Computed values

silver nitrate [R3̄c, no. 167], lattice fixed to that of NaNO₃ by DFT (PBEsol) (remark: without LO-TO splitting) -> maximum zone-center phonon frequency (no LO-TO splitting) 1314 1/cm
Ca₂FeO₃Cl, two-dimensional structure, +2% equibiaxial in-plane strain by r2SCAN meta-GGA (remark: doubtful) -> electronic DOS in a window of about ±0.2 eV centered on the Fermi energy 0.079 states/eV per atom, electron spin polarization in an energy window around EF -21.31 %